First-principles data

PBEsol on HSE06 geometries run on wurtzite aluminum nitride (P63mc), zirconium-zirconium pair (Zr_Al–Zr_Al), charge +1, spin 1/2, about Cs symmetry, nucleus: Al with 4 N at 1.88 to 1.89 Å, 3.19 Å from the atom with the most spin, mean of 2 alike finished: ²⁷Al CQ = 2.55 MHz, spin density integrated over the atom's Voronoi cell = 0.004 electrons